First-principles data

| crystal | symmetry | system | method | remark | result |
|---|---|---|---|---|---|
| AlB2 | P6/mmm, #191 | point defect Cr_Al, 12.5% Cr doping | PBEsol+SOC | - | near-Fermi-level density of states (DOS, window half-width ≈ 0.4 eV) 0.191 states/eV per atom; maximum on-site orbital magnetic moment (absolute value) 0.002 Bohr magnetons |
| Fe4Co(001) | Fmmm, #69 | slab thickness = 9.9 Å | MEAM (force field) | - | E_surf 2.37 J/m² |
| TiBr2 | Cm, #8 | - | r²SCAN+D3(BJ) | - | calculated band gap 0.74 eV |
| Ti2NiZn5 | I4/mmm, #139 | neutral point defect Ni_Ti, 32-site supercell | DFT-PBEsol | doubtful: two programs disagree under PBEsol | cell spin magnetic moment 1.004 Bohr magnetons; maximum site-projected spin moment 0.489 Bohr magnetons |
| Ga3AlN3P | R3m | O substituting for N, 1 in 12 | MACE-MPA-0 (machine-learned potential) | - | substitution energy -2.74 eV |
| CrIr3 | Pm-3m | (111) surface, 6.5 Å film | DFT-r2SCAN | doubtful | E_surf 2.58 J/m² |
| FePd3Ni2 | P2/m, #10 | - | SevenNet-l3i5 (machine-learned potential) | - | cell volume per atom 13.4 Å³/atom |
| UAuCu4 | F-43m, #216 | - | DFT (LDA) | not the ground state | near-Fermi-level density of states (DOS, window half-width ≈ 0.4 eV) 1.505 states/eV per atom; spin polarisation in the vicinity of the Fermi level 65.30 %; maximum site-projected spin moment 1.145 Bohr magnetons |
| Sr3Bi2(11-20) | P-3m1, #164 | slab thickness = 8.4 Å | DFT-HSE06 | - | calculated band gap 0.53 eV |
| NaAlH4 | I41/a | (101) surface, 4.5 Å film | DFT (LDA) | - | electron affinity χ 2.07 eV |
| ScRu2Ga2 | P4/mbm | (100) surface, 3.5 Å film | DFT-HSE06 | - | workfunction 4.19 eV |
| Pt5Ge | C2/m | neutral Pt vacancy (next to 3 Ge and 10 Pt), 36-atom cell | DFT-r2SCAN | - | near-Fermi-level density of states (DOS, window half-width ≈ 0.4 eV) 0.729 states/eV per atom |